{"compound": "monoclinic Hg5Al2", "space_group": "No. 15", "method": "PET-OMAD-S (machine-learned potential)", "bulk modulus [GPa]": 51}